Computed values

| Compound | Symmetry | Case | Theory | Density of states within about 0.4 eV of the Fermi level [states/eV per atom] |
|---|---|---|---|---|
| In3Se4 | R-3m, no. 166 | Be_In (3-fold site), substitution level 1/12 | r2SCAN+D4 | 0.163 |